| Crystal | Space group | Functional | Modulus of elasticity in shear [GPa] | Young's modulus (Y) [GPa] |
|---|---|---|---|---|
| UNi8 | I4/mmm | DFT (r2SCAN) | 64 | 175 |
| FeCo3 | Pm-3m | DFT (r2SCAN) | 68 | 183 |
| YBiO4 | P2/c | DFT (r2SCAN) | 43 | 116 |
| CsW(PO4)2 | C2/m | DFT (r2SCAN) | 24 | 60 |
| eta-carbide-type Zr3Zn3O | - | r2SCAN+rVV10 | 82 | 204 |
| α-manganese orthogermanate | - | r2SCAN+U | 47 | 124 |
| Ba4FeIrO8 | Cmmm | DFT (r2SCAN) | 46 | 119 |
| Y3PdAl3Ge2 | P-62m | DFT (r2SCAN) | 59 | 147 |